With MS-PBEl, we obtain for trigonal BaSbBiO$_{6}$ [P312] (remark: doubtful) a harmonic mean of the directional hole effective masses of 5.999 m_0.